Compound	Symmetry	Functional	Width of the electrochemical stability window vs. Na [V]
LiNaS	P4/nmm, tetragonal	HSE06 hybrid DFT	1.72